| crystal | space group | functional | result | experimental value |
|---|---|---|---|---|
| trigonal CuScS₂ | P3m1, trigonal | r2SCAN | crystal density 3.96 g/cm3; energy relative to the most stable decomposition products -30 meV atom⁻¹; atomization energy per atom 4.95 eV per atom | - |
| Pb2YSbO6 | P21/c | r2SCAN | crystal density 8.25 g/cm3; energy relative to the most stable decomposition products 12 meV atom⁻¹; atomization energy per atom 4.98 eV per atom | - |
| rhombohedral KScTe₂ | R-3m, rhombohedral | r2SCAN+rVV10 | crystal density 4.41 g/cm3; energy relative to the most stable decomposition products -85 meV atom⁻¹; atomization energy per atom 4.02 eV per atom | - |
| rhombohedral Ni₂CuAl₅ | R-3m, rhombohedral | r2SCAN | crystal density 4.56 g/cm3; energy relative to the most stable decomposition products 22 meV atom⁻¹; atomization energy per atom 4.36 eV per atom; DOS at E_F 0.26 per eV per atom | - |
| monoclinic Lu₄Hf₃S₁₂ | C2/m, monoclinic | r2SCAN+D4 | crystal density 6.06 g/cm3; energy relative to the most stable decomposition products 45 meV atom⁻¹ | - |
| orthorhombic K₂HfO₃ | Pnma, orthorhombic | r2SCAN | crystal density 4.79 g/cm3; energy relative to the most stable decomposition products 6 meV atom⁻¹; atomization energy per atom 5.50 eV per atom | - |
| orthorhombic La₂Au₃Sn₅ | Cmc2₁, orthorhombic | r2SCAN | crystal density 9.33 g/cm3; energy relative to the most stable decomposition products 48 meV atom⁻¹; atomization energy per atom 4.02 eV per atom; DOS at E_F 0.40 per eV per atom | - |
| monoclinic GeSbSe | C2/m, monoclinic | r2SCAN+rVV10 | crystal density 5.33 g/cm3; energy relative to the most stable decomposition products 65 meV atom⁻¹; atomization energy per atom 3.27 eV per atom | - |
| monoclinic Ba₇CuNb₁₆O₄₈ | Pm, monoclinic | r2SCANh | crystal density 5.58 g/cm3 | - |
| tetragonal Sr₃As₂O | P4/mbm, tetragonal | r2SCAN+rVV10 | crystal density 4.97 g/cm3; energy relative to the most stable decomposition products 40 meV atom⁻¹; atomization energy per atom 4.30 eV per atom | - |
| cubic Ir₂AgSn | Fm-3m, cubic | r2SCAN | crystal density 15.73 g/cm3; energy relative to the most stable decomposition products 287 meV atom⁻¹; atomization energy per atom 4.93 eV per atom; DOS at E_F 0.33 per eV per atom | - |
| TiTaW3Hg | P4/nmm | r2SCAN | crystal density 15.89 g/cm3; energy relative to the most stable decomposition products 43 meV atom⁻¹; atomization energy per atom 6.23 eV per atom; DOS at E_F 0.48 per eV per atom | - |
| AgIn15Mo8O48 | Cm | r2SCANh | crystal density 6.38 g/cm3 | - |
| tetragonal YAu₂ | I4/mmm, tetragonal | r2SCAN | crystal density 12.81 g/cm3; energy relative to the most stable decomposition products -68 meV atom⁻¹; atomization energy per atom 4.57 eV per atom; DOS at E_F 0.35 per eV per atom | - |
| monoclinic NaAlTeS | C2/c, monoclinic | r2SCAN+rVV10 | crystal density 3.16 g/cm3; energy relative to the most stable decomposition products 40 meV atom⁻¹; atomization energy per atom 3.69 eV per atom | - |
| TaMo4 | I4/mmm | r2SCAN | crystal density 11.67 g/cm3; energy relative to the most stable decomposition products -2 meV atom⁻¹; atomization energy per atom 6.21 eV per atom; DOS at E_F 0.37 per eV per atom | - |
| tetragonal Mg₅PtIn | P4/mmm, tetragonal | r2SCAN | crystal density 4.88 g/cm3; energy relative to the most stable decomposition products 1 meV atom⁻¹; atomization energy per atom 2.78 eV per atom; DOS at E_F 0.33 per eV per atom | - |
| RhPtB2 | C2/m | r2SCAN | crystal density 12.50 g/cm3; energy relative to the most stable decomposition products 166 meV atom⁻¹; atomization energy per atom 6.01 eV per atom; DOS at E_F 0.46 per eV per atom | - |
| Gd2IrO6 | P212121 | r2SCAN | crystal density 8.30 g/cm3; energy relative to the most stable decomposition products -26 meV atom⁻¹; atomization energy per atom 6.03 eV per atom | - |
| Ba7Al2Bi | Cmc21 | r2SCAN | crystal density 4.13 g/cm3; energy relative to the most stable decomposition products 67 meV atom⁻¹; atomization energy per atom 2.72 eV per atom | - |
| triclinic Ti₆V₈O₂₀(BO₄)(PO₄) | P1, triclinic | r2SCAN+U | crystal density 3.92 g/cm3; energy relative to the most stable decomposition products 92 meV atom⁻¹ | - |
| orthorhombic Ni₈Cu₃Ga₄Ge₄ | Amm2, orthorhombic | r2SCAN | crystal density 8.21 g/cm3; energy relative to the most stable decomposition products 82 meV atom⁻¹; atomization energy per atom 4.19 eV per atom; DOS at E_F 0.44 per eV per atom | - |
| orthorhombic barium ozonide (BaO₆) | Ccce, orthorhombic | r2SCAN+rVV10 | crystal density 3.87 g/cm3; energy relative to the most stable decomposition products 186 meV atom⁻¹; atomization energy per atom 3.54 eV per atom | - |
| W35C37 | Cm | LDA | crystal density 15.67 g/cm3; energy relative to the most stable decomposition products 101 meV atom⁻¹; DOS at E_F 0.14 per eV per atom | - |
| tetragonal Sr₂ThSi₄O₁₂ | P4/nbm, tetragonal | r2SCAN | crystal density 4.51 g/cm3; atomization energy per atom 6.59 eV per atom | - |
| orthorhombic RbSb | P2₁2₁2₁, orthorhombic | r2SCAN+rVV10 | crystal density 4.11 g/cm3; energy relative to the most stable decomposition products -41 meV atom⁻¹; atomization energy per atom 2.38 eV per atom | density 4.08 g/cm³ (X-ray) |
| trigonal CsZr₉Bi₆N₆ | P31m, trigonal | r2SCAN | crystal density 7.79 g/cm3; energy relative to the most stable decomposition products 63 meV atom⁻¹; atomization energy per atom 5.48 eV per atom; DOS at E_F 0.34 per eV per atom | - |
| trigonal Zn₈Hf₁₂N₉ | P-3, trigonal | r2SCAN | crystal density 11.67 g/cm3; energy relative to the most stable decomposition products 98 meV atom⁻¹; atomization energy per atom 5.72 eV per atom; DOS at E_F 0.31 per eV per atom | - |
| orthorhombic NaHfOBr₃ | Cmmm, orthorhombic | r2SCAN | crystal density 4.67 g/cm3; atomization energy per atom 4.48 eV per atom | - |
| rhombohedral Mg₂HfTiO₆ | R3, rhombohedral | r2SCAN+U | crystal density 5.68 g/cm3; energy relative to the most stable decomposition products 32 meV atom⁻¹ | - |
| monoclinic Zr₂O₃Te | P2₁/c, monoclinic | r2SCAN+rVV10 | crystal density 6.26 g/cm3; energy relative to the most stable decomposition products 28 meV atom⁻¹; atomization energy per atom 6.92 eV per atom | - |
| Y6Ni23 | P3m1 | r2SCAN | crystal density 7.66 g/cm3; energy relative to the most stable decomposition products 61 meV atom⁻¹; atomization energy per atom 4.80 eV per atom; DOS at E_F 0.78 per eV per atom | - |